According to PET-MAD-S 1.6 (machine-learned potential), a substitutional tin impurity at the gallium site (Sn_{Ga}) (site 4 of 4) in ordered GaAs₀.₅Sb₀.₅ in No. 1 (site fraction 1/16) has an energy of substitution of 0.81 eV.